First-principles data

Calculations on the (Y<sub>Hf</sub>–W<sub>Hf</sub>) defect complex in monoclinic hafnium oxide (charge -1, spin 1, about C1 symmetry, nucleus: Hf with 7 O at 2.04 to 2.23 Å, 3.4 Å from the atom with the most spin) with DD-PBE0 on HSE06 geometries (remark: hardly checked against measurements for such a metal; the isotropic part lacks core polarization) yield an isotropic hyperfine coupling constant of ¹⁷⁷Hf of 5.29 MHz and a ¹⁷⁷Hf dipolar HFC A<sub>dip</sub> (A∥ = A<sub>iso</sub> + 2A_dip) of 0.18 MHz. With r²SCAN on HSE06 geometries, we obtain for the (H<sub>i</sub>–Al<sub>Si</sub>) defect complex in hafnon (hafnium silicate) (charge -1, spin 1/2, about C1 symmetry, nucleus: Hf with 8 O at 2.11 to 2.27 Å, 4.17 Å from the atom with the most spin) (remark: this charge is never the stable one; the isotropic part lacks core polarization) an isotropic hyperfine coupling constant of ¹⁷⁷Hf of 11.9 MHz and a ¹⁷⁷Hf dipolar HFC A<sub>dip</sub> (A∥ = A<sub>iso</sub> + 2A_dip) of 0.83 MHz. With PBEsol on HSE06 geometries, we obtain for the (Si<sub>Hf</sub>–Sc<sub>Hf</sub>) defect complex in ordered Hf<sub>0.5</sub>Zr<sub>0.5</sub>O<sub>2</sub> (Pc) (polar orthorhombic phase, Hf and Zr in alternate (001) planes, charge 0, spin 1/2, about C1 symmetry, nucleus: Hf with 7 O at 2.10 to 2.23 Å, 3.63 Å from the atom with the most spin) (remark: a lower, rearranged state exists; the isotropic part lacks core polarization) an isotropic hyperfine coupling constant of ¹⁷⁷Hf of -8.83 MHz and a ¹⁷⁷Hf dipolar HFC A<sub>dip</sub> (A∥ = A<sub>iso</sub> + 2A_dip) of 0.21 MHz.